Crystal; System; Method; Remark; Apparent activation energy along the proposed path, relative to the reactant in the gas phase [eV]
the reaction IrCl(CO)3* → Ir(CO)3* + Cl* on Al/Ir-terminated IrAl(110) precovered with 5.9 Cl per nm²; 1.02 nm² cell; optB88-vdW//rev-vdW-DF2; "the same calculation in rev-vdW-DF2 missed its lab check on clean surfaces' barriers; the layer rearranges into a higher form than its reference, and a lower one may exist; the barrier may be far too high, as the top wasn't joined to the reactant; no saddle, as the path falls straight to the products"; -1.55
reaction Br2* → 2 Br* on Al-terminated γ-TiAl(110); -; r²SCAN+rVV10//rev-vdW-DF2; "the same calculation in rev-vdW-DF2 missed its lab check; no saddle, as the path falls straight to the products; the slab's lower magnetic state isn't used; a reactant or product has no intact minimum"; -1.63